{"compound": "Zn2Mn3O8", "space_group": "P4332", "method": "HSE", "volume [Å³ per atom]": 10.5}